Simulation summary

* Ir (Fm$\bar{3}$m), randomly distributed Ar_Ir substitutional defects, 2.9 per 100 lattice sites: r²SCAN on PBEsol geometries DOS at E$_F$ 0.87 states/(eV atom)
* Mg$_3$CdTe$_4$ (P$\bar{4}$3m), Nb$_\text{Mg}$ defect, an ordered alloy: HSE06 (remark: a charge may not be stable) highest thermodynamically stable charge state 2 e
* single Mo atom adsorbed at the B step edge (triangular microfacet) of Re(0001): transition-state theory on r²SCAN+rVV10 (remark: this method missed its lab check on barriers; the prefactor is assumed, and may be tenfold off) rate constant k(25 °C) per path for descent of the step by the exchange mechanism 0.00026 s⁻¹, rate constant k(100 °C) per path for descent of the step by the exchange mechanism 0.42 s⁻¹, rate constant k(250 °C) per path for descent of the step by the exchange mechanism 2000 s⁻¹, rate constant k(400 °C) per path for descent of the step by the exchange mechanism 210000 s⁻¹
* interstitial H near the Ge(111)/GeO$_2$ interface, 5.8 Å into the amorphous GeO2 from interface 1, bonded to 1 O at charge +1, bonded to 1 O at charge -1, Fermi level at the VBM of Ge, against H2 molecules: r2SCAN (remark: one site in one model; includes a wider rearrangement of the stack; its depth differs with its charge; not checked against measurements) formation energy (q = +1) 0.13 eV
* S-covered CoSi$_2$(111), Si-Co-Si trilayer terminated (12.8 S per nm², starting from the bare surface), reaction S(g) → S(surface), 1.10 nm² cell: rev-vdW-DF2//r²SCAN+rVV10 (remark: not checked against measurements; a rebuilt layer, which a real surface needn't reach) avg. reaction energy, zero to current coverage -4.13 eV
* CH$_3$C(CH$_2$)NH$_2$ on a NiSi(010) surface terminated by both Ni and Si atoms (indexed with b < a < c): detailed balance with unit sticking on RPBE//rev-vdW-DF2 (remark: the same calculation in rev-vdW-DF2 missed its lab check on binding energies) log10 of the rate constant for desorption in s⁻¹ at 200 °C 7.2, log10 of the rate constant for desorption in s⁻¹ at 300 °C 9.3, log10 of the rate constant for desorption in s⁻¹ at 400 °C 10.7
* OH-terminated amorphous SiO$_2$ (4.1 OH nm⁻²), band of the O-H stretch of OH bonded to Si (2 modes per cell) at the reacting site before the step O-H* + SiMe3(OMe) → O-SiMe2(OMe)* + CH4, 1.5 nm² cell: rev-vdW-DF2 (remark: such values missed their lab check in r2SCAN+rVV10; one small patch, and a learned potential made the glass) intensity-weighted band center in the harmonic approximation 3718 cm⁻¹
* wurtzite AlN (P63mc), Ga on Al's site next to interstitial H, charge 0, spin 1/2, about Cs symmetry, nucleus: Ga with 4 N at 1.94 to 1.95 Å, part of the defect, 2.46 Å from the atom with the most spin: PBEsol on HSE06 geometries (remark: this charge is never the stable one; the isotropic part lacks core polarization) isotropic hf interaction constant a of ⁶⁹Ga 21.1 MHz, b(⁶⁹Ga) (axial hf term, A∥ = a + 2b) 1.56 MHz
* interstitial H near the Si(001)/Si$_2$N$_2$O interface, 1.3 Å into the Si from interface 2, bonded to 2 Si at charge +1, bonded to 1 Si at charge -1: HSE06 (remark: one site in one model) M$_{tot}$ (spin) for charge state 0 1 μB, nearest-neighbour distance of the H atom (H–Si), q = 0 1.508 Å, IAO charge on the hydrogen atom (q = 0) -0.17 e, highest Hirshfeld atomic spin density, on Si, q = 0 0.42 μB
* the gas-phase abstraction Al(CH3)2Cl + F → Al(CH2)(CH3)Cl + HF: transition-state theory with Eckart tunneling on ωB97M-V//ωB97X-D3(BJ) (remark: in ωB97M-V at 300 °C it's limited by collisions, so only an upper bound; overstated, as the saddle lies below the reactants; the pair may be trapped as a complex) log10 of the ratio of reaction rate to collision rate at 100 °C in the high-pressure limit 0.0, log10 of the ratio of reaction rate to collision rate at 200 °C in the high-pressure limit 0.0, log10 of the ratio of reaction rate to collision rate at 300 °C in the high-pressure limit 0.0, log10 of the ratio of reaction rate to collision rate at 400 °C in the high-pressure limit 0.0
* c-C5H6/RuAl(110) (Al/Ru-terminated): RPBE//rev-vdW-DF2 (remark: the same calculation in rev-vdW-DF2 missed its lab check on binding energies) adsorption Gibbs free energy ΔG$_{ads}$(T, p) at T = 200 °C and p = 10 Pa, harmonic approximation 0.53 eV, adsorption Gibbs free energy ΔG$_{ads}$(T, p) at T = 300 °C and p = 10 Pa, harmonic approximation 0.81 eV, adsorption Gibbs free energy ΔG$_{ads}$(T, p) at T = 400 °C and p = 10 Pa, harmonic approximation 1.08 eV
* alpha-Al2O3 (R-3c), Ga on Al's site next to a vacancy of Al, charge 0, spin 3/2, about C1 symmetry, nucleus: Al with 6 O at 1.82 to 1.98 Å, 4.69 Å from the atom with the most spin, mean of 2 alike: r²SCAN on HSE06 geometries (remark: a state with opposed spins is lower; the ground state is unsure) quadrupole coupling constant C$_Q$(²⁷Al) 3.13 MHz, net spin within the atom's Voronoi cell -0.005 electrons
* O vacancy near the Al$_2$O$_3$/Ga-terminated GaAs(001) interface, 0.1 Å into the amorphous Al2O3 from interface 2, the lower cation-terminated (001) face of GaAs against Al2O3, at a site bonded to 1 Al + 2 Ga: HSE06 (remark: one site in one model; this method missed its lab check) Hubbard U of the defect level, U_eff, with q = 0 as the middle charge state 1.79 eV, Hubbard U of the defect level, U_eff, with q = -1 as the middle charge state 0.07 eV
* the gas-phase ligand exchange Pt(CH2CHCH2)2 + SiH3N(CH3)2 → Pt(CH2CHCH2)(N(CH3)2) + SiH3CH2CHCH2: transition-state theory with Eckart tunneling on ωB97M-V//ωB97X-D3(BJ) (remark: not checked against measurements) log10 of the high-pressure-limit rate constant (cm³ molecule⁻¹ s⁻¹) at 100 °C -29.9, log10 of the high-pressure-limit rate constant (cm³ molecule⁻¹ s⁻¹) at 200 °C -27.1, log10 of the high-pressure-limit rate constant (cm³ molecule⁻¹ s⁻¹) at 300 °C -25.2, log10 of the high-pressure-limit rate constant (cm³ molecule⁻¹ s⁻¹) at 400 °C -23.9
* amorphous Cu$_{50}$Ta$_{50}$ with one added Li atom, relaxed from the largest voids, mean over sites: RPBE on r²SCAN geometries (remark: the same calculation in r2SCAN missed its lab check; a learned potential made the glass; single hops understate the barrier to diffusion) minimum migration energy for one hop 0.83 eV
* gaseous SiCl(NMe2)2, name: chlorobis(dimethylamido)silicon: CCSD(T)//ωB97X-D3(BJ) (remark: not checked against measurements) vertical IE 7.11 eV, adiabatic ionisation energy 5.73 eV, vertical electron affinity EA_v 0.70 eV, electron affinity (adiabatic) 1.66 eV, anion vertical electron detachment energy (VEDE) 2.40 eV
* α-GaN, (Al$_\text{Ga}$–V$_\text{Ga}$) defect complex, net spin 2 μB at charge -1 and 1 μB at charge -2: HISS (remark: this method missed its lab check) charge-state transition level (-1/-2) referenced to the VBM 2.23 eV, charge-state transition level (-1/-2) under the CBM 1.83 eV
* V(N(CH$_3$)$_2$)4 + CH$_3$ → V(CH$_3$NCH$_2$)(N(CH$_3$)$_2$)3 + CH$_4$ (gas-phase abstraction): ωB97X-D3(BJ) (remark: a ground state's spin is unsure) charge on V in the first product from Hirshfeld population analysis 0.36 e
* SiH2I2 adsorbed on Si-terminated tetragonal MoSi2(112) precovered with 2.4 (CH3)3CN per nm², 1.65 nm² cell: RPBE//rev-vdW-DF2 (remark: the same calculation in rev-vdW-DF2 missed its lab check on clean surfaces; the clean surface's cell may differ in width) ΔE$_{ads}$ relative to the clean surface (positive = weaker adsorption) 0.06 eV
* amorphous InGaZnO_x (In/Ga/Zn molar ratio 2/3/1), In atom (neighbours O at 2.12, 2.14, 2.15, 2.19, 2.29 and 2.45 Å; nearest metal Ga at 3.16 Å; 2.88 Å from the defect) at interstitial H (charge +1; as a hydroxyl; nearest metals Ga at 2.5 Å, Zn at 2.6 Å, Zn at 2.8 Å, In at 2.9 Å and In at 2.9 Å): r2SCAN (remark: not checked against measurements; a learned potential made the glass; without the cell's charged background, about 0.2 eV higher per unit of positive charge; with the core hole its sign may differ) In 1s binding energy shift without final-state effects, relative to the In average in the defect-free film 0.24 eV, In 1s BE shift (initial state only, same atom, defective minus pristine) 0.31 eV
* the reaction Si2H6* → 2 SiH3* on Ru/Si-terminated CsCl-type RuSi(110) precovered with 6.2 CO per nm², 0.97 nm² cell: r²SCAN+rVV10//rev-vdW-DF2 (remark: the same calculation in rev-vdW-DF2 missed its lab check on clean surfaces' barriers) activation barrier for the back reaction starting from separately adsorbed products 2.39 eV, transition-state energy relative to the gas-phase reactant -0.21 eV, transition-state destabilisation relative to the clean surface, both energies referenced to the gas (positive = less stable) 1.85 eV
* IrCl(CO)$_3$ on Al/Ir-terminated IrAl(110) with 3.9 preadsorbed C$_2$H$_5$ per nm², 1.02 nm² cell: RPBE//rev-vdW-DF2 (remark: the same calculation in rev-vdW-DF2 missed its lab check on clean surfaces; an adsorbed state may be short-lived; it may split as it lands) ΔE$_{ads}$ relative to the clean surface (positive = weaker adsorption) 1.11 eV
* the reaction Ru(EtCp)(dmpd)(g) + 38/3 O3(g) → Ru(s) + 14 CO2(g) + 10 H2O(g), dmpd: 2,4-dimethylpentadienyl: CCSD(T) with measured sublimation enthalpies reaction enthalpy ΔH at T = 298 K -102.84 eV
* Al$_3$Hf (I4/mmm), isolated [110] nanowire with a diameter of 0.79 nm, made, D022 structure, 16 atoms per repeat, as Al12Hf4: PBEsol on rescaled r²SCAN geometries (remark: run without spin, though it may be magnetic) DOS at E$_F$ 0.430 states/(eV atom)